{"formula": "Sc8Se", "sg": "P-62m", "case": "(10-10) surface, terminated by a half-occupied layer of Sc2Se over Sc", "xc": "r2SCAN", "surface energy γ [J/m²]": 1.2}
{"formula": "TiSc4N4", "sg": "I4/m", "case": "(001) surface, terminated by TiSc4N4 over TiSc4N4", "xc": "r2SCAN", "surface energy γ [J/m²]": 1.4}
{"formula": "CsCl-type RhY", "case": "(111) surface, terminated by a half-occupied layer of Rh over Y", "xc": "r2SCAN", "surface energy γ [J/m²]": 1.5}
{"formula": "PtMg2Sr", "sg": "Cmcm", "case": "(010) surface, terminated by Sr over 2 Mg", "xc": "r2SCAN", "surface energy γ [J/m²]": 0.6}